Simulation summary

1. pristine Cu$_2$O(111), ordered monolayer of the sulfonic acid C6H6O3S (R-SO3H → RSO3* + H*, R = phenyl, H* on a surface anion), coverage 3.23 molecules nm⁻², 1 per surface cell: BEEF-vdW on rev-vdW-DF2 geometries (remark: not checked against measurements; a non-stoichiometric surface may be more stable; includes a rearrangement of the surface) average reaction energy per adsorbate (uncoated surface and gas as reference, negative = favourable) -2.11 eV
2. wurtzite GaN containing 33.3 at.% scandium relative to total cations, (0001) growth plane, -3% biaxial strain, one quasi-random Ga$_{32}$Sc$_{16}$N$_{48}$ simulation cell, free of domain walls: r2SCAN+rVV10 (remark: not checked against measurements) elastic stiffness C$_{11}$ 312 GPa, elastic stiffness C$_{12}$ 164 GPa, elastic stiffness C$_{13}$ 136 GPa, elastic stiffness C$_{33}$ 311 GPa, elastic stiffness C$_{44}$ 60 GPa
3. amorphous In-Ga-Zn oxide (In:Ga:Zn = 1:2:1), O atom (bonded to 2 In and 2 Ga; 3.93 Å from the defect) at an O vacancy (charge 0; the missing O was bonded to 1 In, 2 Ga and 1 Zn; nearest metals Ga at 1.6 Å, In at 1.7 Å, Ga at 2.5 Å, Zn at 2.6 Å and In at 3.8 Å): HSE06 on r2SCAN geometries (remark: such values missed their lab check; a learned potential made the glass; the sign means little, as η is near 1) ¹⁷O NMR quadrupolar coupling parameter C_Q 2.41 MHz
4. chlorine-covered silicon (001)-2×1 surface with a single subsurface germanium atom immediately under the reacting site, reaction H(g) + Cl* → HCl(g) (abstraction by a radical) at a surface Si atom, lateral cell area of 2.36 nm²: transition-state theory on r2SCAN+rVV10 (remark: this method missed its lab check on barriers) decadic logarithm of the rate per available site in 1/s, from the gas phase over the barrier, at 1 Torr and 400 °C 4.4, decadic logarithm of the rate per available site in 1/s, from the gas phase over the barrier, at 1 Torr and 600 °C 4.8, decadic logarithm of the rate per available site in 1/s, from the gas phase over the barrier, at 1 Torr and 800 °C 5.0, decadic logarithm of the rate per available site in 1/s, from the gas phase over the barrier, at 1 Torr and 1000 °C 5.2
5. the aqueous cleavage of the Si-Si bond of Si(SiH3)(OH)F-SiH3 (a cluster model of silicon) by HF2⁻, 3 further explicit waters, etchant at 1 mol/L, associative path: ωB97M-V/SMD//B3LYP-D4 (remark: this method missed its lab check) gas-phase ΔE$_{el}$ part of the activation Gibbs energy at 25 °C -102.6 kJ mol⁻¹, implicit solvation term in ΔG‡ (25 °C) 91.8 kJ mol⁻¹, ZPE correction to the activation free energy at 25 °C 7.7 kJ mol⁻¹, thermal enthalpy part of the Gibbs energy barrier at 25 °C -1.1 kJ mol⁻¹, entropic contribution (−TΔS‡) to the Gibbs free energy of activation at 25 °C 55.7 kJ mol⁻¹
6. Ru [P63/mmc], free-standing 1.71 nm thick (0001) film, 8 atomic layers, with 7.9 F atoms/nm² adsorbed in an ordered layer on the top face: PBEsol on rescaled r2SCAN geometries density of states at the Fermi energy per conductor atom 0.917 states/(eV atom)
7. isolated system of one neutral copper atom and one neutral barium atom, lowest state identified, spin-unrestricted SCF: scalar-relativistic r2SCAN number of unpaired electrons (n$_α$ − n$_β$) at r = 2.2 Å 1, number of unpaired electrons (n$_α$ − n$_β$) at r = 2.4 Å 1
8. WO$_3$(001) (monoclinic, clean surface), ordered monolayer of the amine C18H39N (R-NH2 → RNH2*, R = octadecyl): r2SCAN+rVV10 on rev-vdW-DF2 geometries (remark: not checked against measurements; a small difference, which magnifies errors) grafting energy per additional molecule between grafting densities of 1.84 and 3.69 nm⁻² (negative = favourable) -3.2 eV